compound  symmetry  theory  remark  energy of mixing from Mg2Pd3Sn and Mg2Ag3Sn in the P-3m1 structure [meV/atom]
Sn2PdAg5Mg4  Cm  DFT (PBEsol)  doubtful: the reference from which the result counts may be unsound  -11.34